DFT results

1. Ruddlesden-Popper Sr3Fe2O6 (space group I4/mmm), Mn substituting for Fe, 1 in 8: r²SCAN (remark: not the ground state) substitutional energy -1.42 eV
2. CaZnSi$_2$N$_4$ (space group I$\bar{4}$, tetragonal): WC (remark: doubtful) harmonic mean of the directional hole effective masses 3.192 m_0